monoclinic HfO2 in P21/c, Re on Hf's site, net spin 0 μB at charge +3 and 1 μB at charge +2 / HSE06 hybrid DFT (remark: the host also self-traps holes; such barriers missed their lab check, and real ones can be far lower) / classical thermal barrier for hole capture from the 1D configuration-coordinate model, starting charge state +2 0.04 eV / Marcus hole-capture barrier, q = +2 0.03 eV
rupture of the Ge–H bond in GeH(GeH3)F-H (a cluster representing germanium) on reaction with OH⁻ in aqueous medium, associative pathway, 3 additional explicit waters, etchant concentration 1 mol/L / PBE0-D3(BJ)/SMD//B3LYP-D4 (remark: this method missed its lab check; rough, as its top isn't a saddle; ωB97M-V's barriers for Ge and SiGe are far above those from measured etch rates) / Gibbs free energy of activation ΔG‡ at 25 °C for the greatest climb from the reactants or any previously reached minimum 94.3 kJ mol⁻¹ / log10 of the per-bond transition state theory rate in s⁻¹ at 25 °C in 1 M etchant -3.7
gas-phase reaction Mn(iPr-amd)2 + NH3 → Mn(NH2)(iPr-amd) + HiPr-amd, iPr-amd: N,N'-diisopropylacetamidinato / PBE0-D3(BJ) (remark: not checked against measurements) / reaction enthalpy at 298 K 92.1 kJ mol⁻¹ / reaction entropy ΔS_r (298 K, 1 bar) 55 J/(mol K)
gas-phase dissociation MeCH=NH → CH3CHN + H, parent molecule: ethanimine / PBE0-D3(BJ)//ωB97X-D3(BJ) (remark: not checked against measurements) / D_0 3.67 eV
intermetallic PdAl in P213, palladium monovacancy (V_{Pd}) / PBEsol + dilute-defect thermodynamics (remark: the same calculation in r2SCAN missed its lab check on diffusion in compounds) / E_f^eff (300 °C, stoichiometric) 1.66 eV / E_f^eff (300 °C, 0.2 at.% excess Al) 0.86 eV / E_f^eff (300 °C, 0.2 at.% excess Pd) 2.45 eV
the second intermediate in the aqueous cleavage of the Si-N bond of Si(NH2)3-NH2 (a cluster model of silicon nitride) by OH⁻, 3 further explicit waters, etchant at 1 mol/L, associative path; at this point: adduct / ωB97M-V/SMD//B3LYP-D4 / Si(central)–N(leaving) Wiberg index 0.29 / IAO charge on the central Si atom 1.73 e / IAO atomic charge on the departing N atom -0.78 e / Si–O Wiberg index for the newly created bond 0.66
Si2N2O in Cmc21, Cu on Si's site, charge +1, spin 2, about C1 symmetry, nucleus: N with 2 Si at 1.76 Å and 1 Cu at 1.85 Å, 1.85 Å from the atom with the most spin / r2SCAN on HSE06 geometries (remark: in a test radical the isotropic part was over 25% off the all-electron value) / isotropic ¹⁴N hfcc 16.8 MHz / dipolar hyperfine coupling T of ¹⁴N (A∥ = A_iso + 2T) 5.90 MHz
CCHCHC(O)CHC* + O* -> CCHC(O)CHCC* + OH* on Mo (110) / optB88-vdW//rev-vdW-DF2 (remark: the same calculation in rev-vdW-DF2 missed its lab check) / E_TS − E_IS, with the reactants adsorbed separately as the initial state 2.05 eV
wurtzite AlN with Zn on 16.7% of the cation sites and Zr on 16.7% of the cation sites, (0001) film at +3% biaxial strain, one quasi-random Al32Zn8Zr8N48 cell / r2SCAN+rVV10 / mean net Bader charge of Al 2.49 e / mean net Bader charge of Zn 1.09 e / mean net Bader charge of Zr 2.31 e / mean net Bader charge of N -2.23 e
AlCl3 adsorbed on the clean MgO(100) surface, adsorbed as the whole molecule, 0.71 per square nanometre / RPA+rSE@PBEsol//r2SCAN+rVV10 (remark: not checked against measurements; counts from the monomer, though the vapour can be largely dimers) / adsorption energy E_ads (negative = exothermic) -2.72 eV
InGaZnO4 quenched into the amorphous state at 3 K ps⁻¹, O atom (bonded to 2 Ga and 1 Zn at 1.85 to 2.07 Å), defect-free quenched configuration #8 / LAK on r2SCAN geometries (remark: such values missed their lab check; a learned potential made the glass; the sign means little, as η is near 1) / ¹⁷O C_Q 2.34 MHz
rutile-phase TiO2 containing 1 Sc and 1 Ta in place of Ti atoms per 16 formula units, lowest arrangement found, stress-free, space group Fmm2, the ideal rutile cell's axes a ≤ b / r2SCAN+rVV10 (remark: not checked against measurements; its symmetry isn't settled) / a 4.605 angstrom / b 4.605 angstrom / c-axis lattice constant 2.975 angstrom / formula-unit volume 31.55 Å3 / greatest deviation of any interaxial angle from 90° 0.1 deg
β-gallium sesquioxide in C2/m, B_{i} migration, path: the lowest for long-range travel along one line, charge +3 / r2SCAN meta-GGA (remark: a rival form or path lies close; not checked against measurements) / lowest principal value of the elastic dipole difference, saddle point minus orientation-averaged ground state (positive = expansive) -6.4 eV / intermediate principal component of the activation elastic dipole, saddle point minus orientation-averaged ground state (positive if it expands the crystal) 1.9 eV / largest eigenvalue of ΔP_ij = P_ij(saddle) − ⟨P_ij(ground state)⟩ averaged over orientations (positive for lattice expansion) 4.6 eV
gas-phase reaction [InH2Me]2 → 2 InH2Me / a collision-limit estimate on r2SCAN-D4//PBE0-D3(BJ) (remark: not checked against measurements) / log10 of the upper limit to the high-pressure-limit rate constant (s⁻¹) at 200 °C 6.9 / log10 of the upper limit to the high-pressure-limit rate constant (s⁻¹) at 300 °C 8.9 / log10 of the upper limit to the high-pressure-limit rate constant (s⁻¹) at 400 °C 10.3
an isolated pair of neutral He and Tc atoms, lowest electronic state found / scalar-relativistic r2SCAN / energy gap between the two lowest electronic configurations found at 0.07 Å 0.04 eV / energy gap between the two lowest electronic configurations found at 0.1 Å 0.19 eV / energy gap between the two lowest electronic configurations found at 0.125 Å 0.25 eV / energy gap between the two lowest electronic configurations found at 0.15 Å 0.23 eV / energy gap between the two lowest electronic configurations found at 0.2 Å 0.23 eV / energy gap between the two lowest electronic configurations found at 0.25 Å 0.43 eV
gas-phase ion-pair formation e⁻ + Ga(NHMe)3 → Ga(NHMe)2⁻ + NHMe⁺ (rearranged) + e⁻ / PBE0-D3(BJ)//ωB97X-D3(BJ) (remark: not checked against measurements) / 0 K thermochemical threshold energy 7.96 eV
Os on Mo's site in free-standing monolayer 2H-MoSe2 / r2SCAN+rVV10 / stable charge state at midgap Fermi level 0.00 e
3C-carborundum, magnesium atom occupying a silicon lattice site (Mg_{Si}), lowest-energy structure taken separately for each charge / r2SCAN meta-GGA (remark: not checked against measurements) / defect relaxation volume for q = 0 7.4 Å3 / minimum dE_f/dε over defect orientations for biaxial tensile strain in the (001) plane, charge state 0 -169 meV/% / biaxial strain coefficient of the defect formation energy ((001) plane, tensile positive), highest value over all orientations, charge state 0 -128 meV/% / strain derivative of the defect formation energy for uniaxial stress along [110] (tensile strain positive), charge state 0, minimum over defect orientations -119 meV/% / rate of change of the formation energy with uniaxial-stress tensile strain along [110], q = 0, highest value over orientations -60 meV/%
initially bare Si(100), with buckled dimers (p(2×2)), then modified (added F: 10.2 per nm²), recoil ejection of F from the surface, kick along the outward normal to the F atom, which has 1 F-Si bond to the surface and is outermost, 1.18 nm² cell at 0 K / PBEsol on r2SCAN geometries (remark: the same calculation in r2SCAN missed its lab check on differences between elements' cohesive energies) / energy to remove a neutral F atom to infinity without relaxation 6.07 eV
wurtzite Al0.83Sc0.17N with Gd on 2.08% of the cation sites, stress-free, one quasi-random Al39Sc8GdN48 cell, single domain / DFT-LDA (remark: not checked against measurements) / elastic stiffness coefficient c11 (Voigt notation) 334 GPa / elastic stiffness coefficient c12 (Voigt notation) 149 GPa / elastic stiffness coefficient c13 (Voigt notation) 132 GPa / elastic stiffness coefficient c33 (Voigt notation) 265 GPa / elastic stiffness coefficient c44 (Voigt notation) 99 GPa
intermetallic Al3Li in Pm-3m, Al–vacancy pair on the Li sublattice / RPBE + transition-state theory with r2SCAN vibrations (remark: the same calculation in r2SCAN missed its lab check on diffusion in compounds) / log10 of the defect diffusion coefficient in cm²/s at 300 °C -11.4
non-crystalline ZrO2, reaction Zr-O + HCl → Zr-Cl + H-O of one molecule with one Zr-O bond, one site chosen for a low-lying TS, d(Zr–O) = 2 Å, ∠Zr–O–Zr = 146°, 6 O on the attacked Zr, 2 Zr on the leaving O / r2SCAN+rVV10 (remark: a learned potential made the glass) / calculated electronic gap of the cell at k = 0 before the gas molecule enters 4.16 eV / calculated reactant-state energy gap of the cell at the Gamma point (molecule alongside) 4.06 eV
bare ruthenium(0001), reaction [C5H14NSi]* + HfCl4 → Cl* + [C5H14NSi]HfCl3* at a full inhibitor layer of (dimethylamino)trimethylsilane (bound by SiMe3(NMe2) → SiC5H14N* + ½ H2; 1.9 per nm²), A = 1.57 nm², P = 10 Pa / transition-state theory on rev-vdW-DF2//r2SCAN+rVV10 (remark: not checked against measurements; with estimated vibrations) / lg(k/s⁻¹) for the reaction starting from the adsorbed state, 250 °C 0.6
amorphous SiOCN with 11 at.% H (Si40O40N18C10H14 model), reaction Si-C + H2 → Si-H + H-C of one molecule with one Si-C bond, at one 1.98 Å bond picked for a low product, with the attacked Si bonded to 3 O and 1 C, and the leaving C to 2 H and 2 Si at angles of 101°, 102° and 140° to the bond, at the transition state / r2SCAN+rVV10 (remark: the glass is a bond-switching model; other bonds change too) / imaginary frequency ν‡ with the rest of the glass network frozen 1313 cm^-1 / interatomic distance from the attacked Si center to the leaving-group C 2.44 angstrom / r(Si_attacked–H_mol) for the molecule's attacking atom 1.69 angstrom / attacking hydrogen–transferred hydrogen separation 0.98 angstrom / distance between the leaving C and the transferred H 1.56 angstrom